DFT results

DFT (LDA) gives Rb2BrI in P4/mmm (on the lattice of Cs2BrI) a calculated energy gap of 2.66 eV. DFT-r2SCAN gives ordered AlP0.6As0.4 in I-4m2, no. 119 a calculated Eg^dir of 1.907 eV.